{"formula": "clean adatom-covered Si(111)-(2×2) surface", "case": "reaction GeH3CH3(g) → GeH2CH3* + H* (dissociative adsorption; GeH2CH3 goes to the Si rest atom and H to the Si adatom) at an adatom and the nearest rest atom (bare Si and bare Si), lateral cell area of 1.54 nm²", "xc": "RPBE//r²SCAN+rVV10", "remark": "r2SCAN+rVV10 missed its lab check on barriers", "activation barrier (from the adsorbed state) [eV]": 0.79, "transition-state energy (relative to the separated reactants) [eV]": 0.92, "reverse barrier [eV]": 2.33, "overall barrier (largest rise from any state to a later one) [eV]": 0.92}
{"formula": "otherwise clean GaN(10-10), strained by +1.5% in its plane", "case": "reaction H* + H* → H2(g) (recombinative desorption) at two bonded surface atoms (Ga-H and N-H), 1.35 nm² cell", "xc": "RPBE//r²SCAN+rVV10", "remark": "r2SCAN+rVV10 missed its lab check on barriers", "activation barrier [eV]": 2.36, "reverse barrier (from the adsorbed products) [eV]": 0.77}
{"formula": "hydroxylated α-cristobalite SiO2(101) with 4.9 single silanols per nm²", "case": "reaction O-GaCl2* + H → O-GaCl* + HCl (ligand's removal by a hydrogen atom; following O-H* + GaCl3 → O-GaCl2* + HCl; the grafted Ga is bonded to one O and one OH of the surface), lateral cell area of 1.63 nm²", "xc": "HSE06-D3(BJ)//r²SCAN+rVV10", "remark": "not checked against measurements", "activation barrier (from the adsorbed state) [eV]": 0.48, "transition-state energy (relative to the separated reactants) [eV]": 0.43, "reverse barrier (from the adsorbed products) [eV]": 0.80, "overall barrier (largest rise from any state to a later one, desorption included) [eV]": 0.48}
{"formula": "β-Si3N4(0001) with F and NH coverages of 6.0 and 6.0 nm⁻², respectively", "case": "ligand transfer F* + AlCl2(CH3) → Cl* + AlFCl(CH3), which hands Cl to a top Si atom (originally bonded to 3 N and 1 F), A = 1.50 nm² per surface cell", "xc": "ωB97M-V//r²SCAN+rVV10", "remark": "r2SCAN+rVV10 missed its lab check on barriers; a higher saddle may lie on the way; a lower path may exist", "activation barrier (from the adsorbed state) [eV]": 1.54, "transition-state energy (relative to the separated reactants) [eV]": 0.58, "reverse barrier (from the adsorbed products) [eV]": 1.20}
{"formula": "bare TiN(100)", "case": "reaction SiHCl3 → SiHCl2* + Cl* (dissociative adsorption), 1.16 nm² cell", "xc": "RPBE//r²SCAN+rVV10", "remark": "r2SCAN+rVV10 missed its lab check on barriers", "activation barrier (from the adsorbed state) [eV]": 0.19, "transition-state energy (relative to the separated reactants) [eV]": -0.02, "reverse barrier [eV]": 0.34}
{"formula": "a-GeSe2", "case": "reaction Se-Se + H2S → Se-SH + H-Se of one molecule with one Se-Se bond, at one 2.34 Å bond picked for a low transition state and for a low product, with the attacked Se bonded to 1 Se and 1 Ge, and the leaving Se to 1 Se and 1 Ge at an angle of 101° to the bond", "xc": "r²SCAN on r²SCAN+rVV10 geometries", "remark": "barely checked against measurements; a learned potential made the glass; other bonds change too; probably about 0.2 eV too low, to judge by coupled cluster on molecules; a higher saddle may lie on the way", "activation barrier (from the molecule's lowest state beside the bond) [eV]": 1.19}
{"formula": "(01-12) facet of InF3", "case": "ligand transfer F* + AlCl(CH3)2 → Cl* + AlF(CH3)2, which hands Cl to a top In atom (originally bonded to 6 F; already with 2 Cl in place of as many F), A = 1.17 nm² per surface cell", "xc": "r²SCAN+rVV10", "remark": "this method missed its lab check on barriers; no saddle was found; the ligand ends on another atom", "activation barrier (from the adsorbed state) [eV]": 2.15}
{"formula": "otherwise bare InN(11-20)", "case": "reaction NH3(g) + CH3* → NH2* + CH4(g) (exchange with a surface group; the molecule's H atom bonds to the surface group's C atom, and the rest of the molecule stays on the surface) at a surface In atom, neighbouring N atom carrying H, lateral cell area 1.40 nm²", "xc": "r²SCAN+rVV10", "remark": "not checked against measurements", "activation barrier (from the adsorbed state) [eV]": 1.70, "transition-state energy (relative to the separated reactants) [eV]": 0.11, "reverse barrier (from the adsorbed products) [eV]": 0.49}
{"formula": "Ag(111) clean surface", "case": "reaction H2 → H* + H* (dissociative adsorption), lateral cell area of 1.15 nm²", "xc": "rev-vdW-DF2//r²SCAN+rVV10", "remark": "r2SCAN+rVV10 missed its lab check on barriers", "activation barrier (from the adsorbed state) [eV]": 1.19, "transition-state energy (relative to the separated reactants) [eV]": 1.17, "reverse barrier [eV]": 0.47, "overall barrier (largest rise from any state to a later one) [eV]": 1.19}
{"formula": "dimerized Si0.5Ge0.5(100)-(2×1) with all dimer atoms singly capped by chlorine", "case": "etch step H(g) → H (on the site's neighbour Si), with the surface's Si-Si parted (the first reaction of H• near the Ge-Si back bond of (*Ge)(*Si)(*SiCl)GeCl), near the site: one Si that starts bonded to Si at 2.35, Si at 2.37, Si at 2.38 and Ge at 2.41 Å, 1.22 nm² cell", "xc": "HSE06-D3(BJ)//r²SCAN+rVV10 with a ωB97M-V cluster correction", "remark": "r2SCAN+rVV10 missed its lab check on barriers; another bond may react more easily; one random arrangement of the alloy; semilocal DFT tends to lower or remove radicals' barriers; the saddle may be that of another motion", "activation barrier (from the adsorbed state) [eV]": 0.09, "transition-state energy (relative to the separated reactants) [eV]": 0.07, "reverse barrier [eV]": 1.05, "overall barrier (largest rise from any state to a later one) [eV]": 0.09}
{"formula": "bare (111)-oriented bixbyite Y2O3 surface", "case": "etch step CH3Cl(g) → CH3 (on 1 O) + Cl (on 3 Y) (CH3Cl breaking its C-Cl bond), 1.94 nm² slab model", "xc": "r²SCAN+rVV10", "remark": "not checked against measurements; a lower path may exist", "activation barrier (from the adsorbed state) [eV]": 1.40, "transition-state energy (relative to the separated reactants) [eV]": 0.48, "reverse barrier [eV]": 3.70}
{"formula": "hydroxylated α-Al2O3(0001), with 15.3 bridging OH per nm²", "case": "reaction O-H* + O-Ta(OH)4* → (O)2Ta(OH)3* + H2O (condensation; following O-H* + TaCl5 → O-TaCl4* + HCl and then O-TaCl4* + H2O → O-TaCl3(OH)* + HCl and then O-TaCl3(OH)* + H2O → O-TaCl2(OH)2* + HCl and then O-TaCl2(OH)2* + H2O → O-TaCl(OH)3* + HCl and then O-TaCl(OH)3* + H2O → O-Ta(OH)4* + HCl; the grafted Ta is bonded to one O and two OH of the surface), 1.37 nm² cell", "xc": "r²SCAN+rVV10", "remark": "not checked against measurements", "activation barrier [eV]": 0.51, "reverse barrier (from the adsorbed products) [eV]": 0.09, "overall barrier (largest rise from any state to a later one, desorption included) [eV]": 0.85}
{"formula": "hydroxyl-terminated monoclinic-phase HfO2(001) carrying 7.6 bridging OH groups per nm²", "case": "etch step *Hf + *OH + HF(g) + NH3(g) → *Hf-F + H2O(g) + NH3(g) (HF turning OH into H2O, with NH3 as the proton's relay), A = 1.06 nm² per surface cell", "xc": "ωB97M-V//r²SCAN+rVV10", "remark": "not checked against measurements; a barrierless path may exist; a higher saddle may lie on the way; the saddle covers only a later part of the step", "activation barrier (from the start of the path) [eV]": 0.46, "transition-state energy (relative to the separated reactants) [eV]": -1.44}
{"formula": "(110) facet of CuCl", "case": "ligand transfer Cl* + Sn(acac)2 → acac* + SnCl(acac), which hands acac to a top Cu atom (originally bonded to 3 Cl), A = 1.60 nm² per surface cell", "xc": "rev-vdW-DF2//r²SCAN+rVV10", "remark": "r2SCAN+rVV10 missed its lab check on barriers; a higher saddle may lie on the way; a lower path may exist; the saddle may be that of another motion; the whole slab distorted, so it may not be the real surface", "activation barrier (from the adsorbed state) [eV]": 1.31, "transition-state energy (relative to the separated reactants) [eV]": 0.29, "reverse barrier (from the adsorbed products) [eV]": 0.64}
{"formula": "clean AlN(0001) (2×2) Al-adatom surface", "case": "reaction PH3(g) → PH2* + H* (dissociative adsorption; PH2 goes to the Al rest atom and H to the Al adatom) at an adatom and the nearest rest atom (bare Al and bare Al), lateral cell size 1.00 nm²", "xc": "HSE06-D3(BJ)//r²SCAN+rVV10", "remark": "r2SCAN+rVV10 missed its lab check on barriers; a lower path may exist; one fragment hasn't reached its own site", "activation barrier (from the adsorbed state) [eV]": 0.73, "transition-state energy (relative to the separated reactants) [eV]": -0.91}
{"formula": "hydroxylated wurtzite ZnO (10-10) with terminal OH, bridging OH and H2O densities of 3.0, 3.0 and 3.0 nm⁻² respectively", "case": "reaction O-H* + GaMe3 → O-GaMe2* + CH4 (first ligand exchange), lateral cell area of 1.34 nm²", "xc": "ωB97M-V//r²SCAN+rVV10", "remark": "r2SCAN+rVV10 missed its lab check on barriers", "activation barrier (from the adsorbed state) [eV]": 0.85, "transition-state energy (relative to the separated reactants) [eV]": -0.16, "reverse barrier (from the adsorbed products) [eV]": 2.18, "overall barrier (largest rise from any state to a later one, desorption included) [eV]": 0.85}
{"formula": "bare tetragonal SrTiO3(001), SrO-ended", "case": "etch step SF4(g) → F (on 2 Sr) + F (on 3 Sr and 1 Ti) + SF2 (on 2 O and 2 Sr), with the surface's Ti-O, Sr-O and Sr-O parted (SF4 breaking its S-F bond), 1.21 nm² cell", "xc": "r²SCAN+rVV10", "remark": "not checked against measurements; the path starts from an adduct; the saddle covers only a later part of the step", "activation barrier (from the start of the path) [eV]": 0.02, "transition-state energy (relative to the separated reactants) [eV]": -2.88}
{"formula": "H-covered Ge(110)", "case": "reaction Ga(CH3)3(g) + H* → Ga(CH3)2* + CH4(g) (exchange with a surface group; the two bonds swap partners) at a surface Ge atom, 1.36 nm² cell", "xc": "HSE06-D3(BJ)//r²SCAN+rVV10", "remark": "not checked against measurements", "activation barrier (from the adsorbed state) [eV]": 1.10, "transition-state energy (relative to the separated reactants) [eV]": 0.56, "reverse barrier (from the adsorbed products) [eV]": 1.92, "overall barrier (largest rise from any state to a later one, desorption included) [eV]": 1.10}
{"formula": "monoclinic ZrO2 (001) surface without adsorbates", "case": "etch step CF4(g) → CF3 (on 1 O and 1 Zr) + F (on 2 Zr) (CF4 breaking its C-F bond), 1.07 nm² slab model", "xc": "RPBE//r²SCAN+rVV10", "remark": "not checked against measurements; the surface is metastable, as it has a lower form", "activation barrier (from the adsorbed state) [eV]": 1.84, "transition-state energy (relative to the separated reactants) [eV]": 2.12, "reverse barrier [eV]": 3.91, "overall barrier (largest rise from any state to a later one) [eV]": 2.12}
{"formula": "a-ZnSnO3", "case": "reaction Zn-O + NH3 → Zn-NH2 + H-O of one molecule with one Zn-O bond, single representative site, bond length 2.1 Å, nearest neighbors 6 O for the attacked Zn and 3 Zn and 1 Sn for the leaving O, whose other bonds lie at 89°, 107° and 148° to the breaking bond", "xc": "r²SCAN+rVV10", "remark": "barely checked against measurements; a learned potential made the glass; other bonds change too; probably about 0.2 eV too low, to judge by coupled cluster on molecules; the search is unsure in glasses with a metal; includes the molecule's move from another atom, where it may react more easily", "activation barrier (from the molecule's lowest state beside the bond) [eV]": 0.54}
{"formula": "hydroxylated hexagonal La2O3(0001) surface with 10.0 OH/nm²", "case": "reaction O-H* + ZrCl4 → O-ZrCl3* + HCl (first ligand exchange), lateral cell area of 1.20 nm²", "xc": "rev-vdW-DF2//r²SCAN+rVV10", "remark": "r2SCAN+rVV10 missed its lab check on barriers; a higher saddle may lie on the way", "activation barrier (from an intermediate) [eV]": 0.85, "transition-state energy (relative to the separated reactants) [eV]": -2.67, "reverse barrier (from an intermediate) [eV]": 0.87, "overall barrier (largest rise from any state to a later one, desorption included) [eV]": 1.30}
{"formula": "bare (111)-oriented bixbyite In2O3 surface", "case": "etch step *OH + *OH → *O + H2O(g) (H2O forming from OH and a neighbouring OH; once the site has reacted with 2 HBr), 1.78 nm² slab model", "xc": "RPBE//r²SCAN+rVV10", "remark": "not checked against measurements; the initial surface may have a lower form", "activation barrier [eV]": 1.35}
{"formula": "LaF3(0001)", "case": "ligand transfer F* + BBr3 → Br* + BFBr2, which hands Br to a top La atom (originally bonded to 9 F), 1.33 nm² cell", "xc": "r²SCAN+rVV10", "remark": "this method missed its lab check on barriers; a lower path may exist", "activation barrier (from the adsorbed state) [eV]": 0.66, "transition-state energy (relative to the separated reactants) [eV]": -0.79, "reverse barrier (from the adsorbed products) [eV]": 1.41}
{"formula": "bare Pd(111)", "case": "reaction H2O → OH* + H* (dissociative adsorption), 1.05 nm² cell", "xc": "rev-vdW-DF2//r²SCAN+rVV10", "remark": "r2SCAN+rVV10 missed its lab check on barriers; its electronic state is in doubt", "activation barrier (from the adsorbed state) [eV]": 1.08, "transition-state energy (relative to the separated reactants) [eV]": 0.69, "reverse barrier [eV]": 0.68}
{"formula": "Ir(111) clean surface", "case": "reaction Ti(NMe2)4 → Ti(NMe2)3* + NMe2* (dissociative adsorption), lateral cell area of 1.02 nm²", "xc": "r²SCAN+rVV10", "remark": "this method missed its lab check on barriers; crowded by its periodic images; the saddle may be that of another motion", "activation barrier (from the adsorbed state) [eV]": 0.77, "transition-state energy (relative to the separated reactants) [eV]": -2.88, "reverse barrier [eV]": 0.58, "overall barrier (largest rise from any state to a later one) [eV]": 0.77}
{"formula": "4H-SiC(0001) surface with each topmost Si atom terminated by one H atom", "case": "etch step (*C)Si(OH)3 + H2O(g) → *CH + Si(OH)4(g) (H2O breaking the last Si-C back bond; once the site has reacted with 2 H2O), 0.98 nm² slab model", "xc": "HSE06-D3(BJ)//r²SCAN+rVV10", "remark": "r2SCAN+rVV10 missed its lab check on barriers; on the hexagonally stacked one of this polytype's two terraces", "activation barrier (from the adsorbed state) [eV]": 1.65, "transition-state energy (relative to the separated reactants) [eV]": 1.11}
{"formula": "Mo(110), with half a layer of O in threefold hollows (2×1)", "case": "reaction SiH3(NiPr2) → SiH3* + NiPr2* (dissociative adsorption), 1.12 nm² cell", "xc": "rev-vdW-DF2//r²SCAN+rVV10", "remark": "r2SCAN+rVV10 missed its lab check on barriers; a barrierless path may exist; a lower path may exist", "activation barrier (from the adsorbed state) [eV]": 1.24, "transition-state energy (relative to the separated reactants) [eV]": 0.70, "reverse barrier [eV]": 0.78, "overall barrier (largest rise from any state to a later one) [eV]": 1.24}
{"formula": "bare GaAs(110) with an in-plane strain of +3.0%", "case": "reaction PH3(g) → PH2* + H* (dissociative adsorption; PH2 goes to the Ga atom and H to the As atom) at two bonded surface atoms (bare Ga and bare As), lateral cell area of 1.44 nm²", "xc": "ωB97M-V//r²SCAN+rVV10", "remark": "r2SCAN+rVV10 missed its lab check on barriers", "activation barrier (from the adsorbed state) [eV]": 1.58, "transition-state energy (relative to the separated reactants) [eV]": 0.80, "reverse barrier [eV]": 1.44}
{"formula": "Cu(111) clean surface", "case": "reaction NMe2* → MeN=CH2* + H* (ligand's decomposition on a metal; following HNMe2 → NMe2* + H), lateral cell area of 0.88 nm²", "xc": "RPBE//r²SCAN+rVV10", "activation barrier [eV]": 1.00, "reverse barrier [eV]": 0.97}
{"formula": "(100) facet of LiF", "case": "ligand transfer F* + In(CH3)3 → CH3* + InF(CH3)2, which hands CH3 to a top Li atom (originally bonded to 5 F), A = 1.18 nm² per surface cell", "xc": "HSE06-D3(BJ)//r²SCAN+rVV10", "remark": "r2SCAN+rVV10 missed its lab check on barriers; no saddle was found; the ligand ends on another atom", "activation barrier (from the adsorbed state) [eV]": 3.23}
{"formula": "Cl-terminated Ge(001)-(2×1)", "case": "reaction SiH4(g) + Cl* → SiH3* + HCl(g) (exchange with a surface group; the two bonds swap partners) at a surface Sn atom next to Ge, lateral cell area of 2.56 nm²", "xc": "ωB97M-V//r²SCAN+rVV10", "remark": "not checked against measurements", "activation barrier (from the adsorbed state) [eV]": 1.84, "transition-state energy (relative to the separated reactants) [eV]": 1.60, "reverse barrier (from the adsorbed products) [eV]": 1.59, "overall barrier (largest rise from any state to a later one, desorption included) [eV]": 1.84}
{"formula": "hydroxylated anatase TiO2(001), with 4.7 terminal OH per nm²", "case": "reaction OH* + HCOOH → O2CH* + H2O (surface group's replacement), 1.28 nm² cell", "xc": "HSE06-D3(BJ)//r²SCAN+rVV10", "remark": "not checked against measurements; a higher saddle may lie on the way; the saddle covers only a later part of the step", "activation barrier (from the adsorbed state) [eV]": 0.32, "transition-state energy (relative to the separated reactants) [eV]": -0.56, "overall barrier (largest rise from any state to a later one, desorption included) [eV]": 0.99}